First-principles data

Calculations on the (100) surface plane of Ru2Si (C2/m, #12) (4.9 Å thick layer) with HSE06 hybrid DFT yield an E_vac − E_F of 3.99 eV.

Calculations on Zr incorporated on the Ta sublattice (site 2 of 3) in ordered Ta1.5Nb1.5WC2 (P3m1, #156) (1 out of 12) with SCAN+rVV10 (remark: doubtful: it includes the strain energy of another functional's geometry) yield an energy of substitution of -0.12 eV.